First-principles data

| compound | space group | case | theory | remark | smallest-magnitude principal component of the carbon-13 HFC tensor [MHz] | A(¹³C) principal value (second largest in magnitude) [MHz] | principal ¹³C hyperfine coupling constant of largest magnitude [MHz] | core-polarization correction to the ¹³C Fermi-contact hyperfine coupling [MHz] |
|---|---|---|---|---|---|---|---|---|
| 4H-SiC | - | C antisite on the Si site neighboring Mg incorporated on the Si sublattice, 4H polytype, charge +1, spin 3/2, on the hexagonal site of Si and the quasi-cubic site of Si, about Cs symmetry, nucleus: C with 3 Si at 1.85 to 1.87 Å, with the most spin | HSE | - | 15.2 | 17.8 | 76.1 | -24.9 |
| C | Fd-3m | Ge on C's site next to a vacancy of C, charge -1, spin 1/2, about C2h symmetry, nucleus: C with 3 C at 1.51 to 1.54 Å and 1 Ge at 2.00 Å, 2.74 Å from the atom with the most spin, mean of 2 alike | HSE | - | -12.4 | -12.7 | -16.1 | 1.35 |
| monoclinic ZrO2 | - | C incorporated on the O sublattice neighboring Ti incorporated on the Zr sublattice, charge +1, spin 1/2, on the O site with 3 Zr at a mean 2.09 Å, about C1 symmetry, nucleus: C with 1 O at 1.37 Å, 1 Ti at 1.97 Å and 2 Zr at 2.39 to 2.69 Å, part of the defect and with the most spin | HSE | this charge is never the stable one | 1.16 | 11.7 | 165 | -63.6 |
| wurtzite AlN | P63mc | Be incorporated on the Al sublattice neighboring C incorporated on the N sublattice, charge -1, spin 1/2, about C3v symmetry, nucleus: C with 3 Al at 1.90 Å, part of the defect and with the most spin | HSE | - | -18.6 | -18.6 | 149 | -61.9 |